Computed values

formula & system & method & remark & result \\
\hline
180° domain wall of (010) orientation in ZrO$_{2}$ in its polar orthorhombic Pca2_1 structure & with the tetragonal pattern reversed and the polar layers shifted by half a cell, strained across the polar axis by -3% along a and 0% along b & HSE06 on r²SCAN+rVV10 geometries & not checked against measurements & calculated band gap (of a single domain, on the supercell's k-mesh) 5.57 eV; calculated band gap (with the walls, on the supercell's k-mesh) 5.24 eV; valence band edge relative to a single domain's 0.07 eV; conduction band edge relative to a single domain's -0.26 eV \\
hydrogen interstitial close to the amorphous HfO$_{2}$/amorphous In$_{3}$GaZn$_{2}$O$_{8}$ interface & distance to interface 2 = 3.6 Å, in a-In$_{3}$GaZn$_{2}$O$_{8}$, CN(O) = 1 at q = +1, CN(In) = 1 at q = -1, E$_{F}$ - E$_{VBM}$(a-In$_{3}$GaZn$_{2}$O$_{8}$) = 0, μ referenced to H$_{2}$ molecules & DFT-r2SCAN & one site in one model; not checked against measurements & formation energy (charge +1) -1.85 eV; formation energy (charge -1) 3.01 eV \\